- BN (space group F-43m), Mn on B's site, charge +2, spin 1, about Td symmetry, nucleus: N with 3 B at 1.58 Å and 1 Mn at 1.73 Å, 1.73 Å from the atom with the most spin, mean of 4 alike: DD-PBE0 on HSE06 geometries isotropic ¹⁴N hyperfine coupling a -3.46 MHz, axial ¹⁴N hyperfine coupling b (A∥ = a + 2b) -2.45 MHz, quadrupole coupling eQVzz/h of ¹⁴N 1.26 MHz, net spin on the atom (in its Voronoi cell) -0.057 electrons
- β-silicon nitride (space group P63/m), Al_Si–Si_N center, charge +1, spin 1/2, on the N site with 3 Si at a mean 1.73 Å, about C1 symmetry, nucleus: N with 3 Si at 1.72 to 1.73 Å, 3.09 Å from the atom with the most spin: PBEsol on HSE06 geometries (remark: this charge is never the stable one) isotropic ¹⁴N hyperfine coupling a 9.90 MHz, axial ¹⁴N hyperfine coupling b (A∥ = a + 2b) 2.29 MHz, quadrupole coupling eQVzz/h of ¹⁴N -1.89 MHz, net spin on the atom (in its Voronoi cell) 0.048 electrons
- wurtzite AlN (space group P63mc), B on Al's site next to interstitial N, charge 0, spin 1/2, about Cs symmetry, nucleus: N with 1 N at 1.36 Å and 3 Al at 1.88 to 1.94 Å, 1.36 Å from the atom with the most spin: r²SCAN on HSE06 geometries (remark: in a test radical the isotropic part was over 25% off the all-electron value) isotropic ¹⁴N hyperfine coupling a 12.3 MHz, axial ¹⁴N hyperfine coupling b (A∥ = a + 2b) 13.3 MHz
- wurtzite GaN (space group P63mc), Ir on Ga's site, charge 0, spin 1, about Cs symmetry, nucleus: N with 3 Ga at 1.92 to 1.93 Å and 1 Ir at 2.13 Å, 2.13 Å from the atom with the most spin: DFT-HSE06 isotropic ¹⁴N hyperfine coupling a 17.0 MHz, axial ¹⁴N hyperfine coupling b (A∥ = a + 2b) 3.30 MHz, quadrupole coupling eQVzz/h of ¹⁴N 0.29 MHz, field-gradient asymmetry η 0.73, net spin on the atom (in its Voronoi cell) 0.194 electrons, net s spin on the atom (in its PAW sphere) 0.013 electrons
- orthorhombic Si2N2O (disilicon dinitride oxide) (space group Cmc21), B_Si–P_Si center, charge -1, spin 1/2, about C1 symmetry, nucleus: N with 3 Si at 1.71 to 1.75 Å, 3.03 Å from the atom with the most spin: DFT-HSE06 (remark: this charge is never the stable one) isotropic ¹⁴N hyperfine coupling a 17.2 MHz, axial ¹⁴N hyperfine coupling b (A∥ = a + 2b) 1.48 MHz, quadrupole coupling eQVzz/h of ¹⁴N -2.36 MHz, field-gradient asymmetry η 0.15, net spin on the atom (in its Voronoi cell) 0.049 electrons, net s spin on the atom (in its PAW sphere) 0.005 electrons